Computed values

freestanding (101)-oriented tetragonal HfO$_2$ (P42/nmc) thin film with a thickness of 5 cation layers, indexed on a 3.6 × 3.6 × 5.2 Å cell, with 1 HF taken up on each face per 45 Å² cell by one-shot HSE06 on r2SCAN+rVV10 orbitals and geometries (remark: not checked against measurements; sensitive to the arrangement of H) -> ΔIP vs. bare film (bulk VBM reference, mean of both surfaces) 0.20 eV
freestanding (001)-oriented nonpolar Pbcn Hf$_{0.5}$Zr$_{0.5}$O$_2$ thin film with a thickness of 6 cation layers, indexed on a 5.0 × 5.7 × 5.2 Å cell, Hf and Zr in alternate planes, with 2 H2O taken up on each face per 28 Å² cell by one-shot HSE06 on r2SCAN+rVV10 orbitals and geometries (remark: not checked against measurements; sensitive to the arrangement of H) -> ΔIP vs. bare film (bulk VBM reference, mean of both surfaces) -0.48 eV